According to r²SCAN, an excess hydrogen atom in a-Mo2C (lowest-energy site, averaged over cells) (remark: a learned potential made the glass) has a distance from H to the nearest host atom of 1.89 Å and a coordination number of H of 4.3.